First-principles data

| Formula | Space group | Method | Remark | Energy relative to the R3m structure [meV/atom] |
|---|---|---|---|---|
| ordered Mg0.5Zn0.5S | P-4m2 | DFT-LDA | - | -4.66 |
| post-aragonite strontium carbonate | - | optB88-vdW | doubtful: it includes the strain energy of another functional's geometry | 44.23 |
| Hf1 O3 Sn1 | Pm-3m | r²SCAN | doubtful: two programs disagree under PBEsol | 167.6 |
| Se1 Te2 | Cmcm | PBEsol+D3 | doubtful: it includes the strain energy of another functional's geometry | 44.40 |
| B1 germanium carbide | - | PBEsol+SOC | doubtful: it includes the strain energy of another functional's geometry | 750.3 |
| indium monoselenide (InSe) | I4/mmm | RPA@r²SCAN | - | 48.72 |
| cubic GeTe | Fm-3m | optB88-vdW | doubtful: it includes the strain energy of another functional's geometry | 17.91 |
| aluminum monotelluride (AlTe) | P6_3/mmc | PBEsol+D3(BJ) | doubtful: it includes the strain energy of another functional's geometry | 188.5 |
| r-BS | R-3m | HSE | doubtful: it includes the strain energy of another functional's geometry | -5.05 |
| ordered ZnS0.5Se0.5 | P3m1 | MACE-MPA-0+D3(BJ) (machine-learned potential) | - | 3.45 |
| NaCl-type magnesium telluride | - | PET-MAD-S 1.6+D3(BJ) (machine-learned potential) | - | 45.78 |
| F1 H1 O1 Zn1 | Pmn2_1 | r²SCAN+D3(BJ)-ATM | - | -14.12 |
| Mg2SeTe | P4/mmm | r²SCAN | - | 72.55 |
| ordered Ga0.5Al0.5P | I-42d | GGA-PBEsol | - | 0.35 |
| gallium(II) sulfide (GaS) | R-3m | RPA@r²SCAN | - | 4.43 |
| ordered MgS0.5Te0.5 | P3m1 | SevenNet-l3i5+D3(BJ) (machine-learned potential) | - | -4.75 |
| C1 Ga1 Ta2 | R-3m | vdW-DF-cx | doubtful: it includes the strain energy of another functional's geometry | 97.24 |
| C1 Ga1 V2 | R-3m | BLYP | doubtful: it includes the strain energy of another functional's geometry | 42.95 |
| ordered Cd0.5Zn0.5Te | I-42d | TM | - | -17.92 |
| aluminum monoselenide (AlSe) | Fm-3m | r²SCAN | doubtful: it includes the strain energy of another functional's geometry | 403.5 |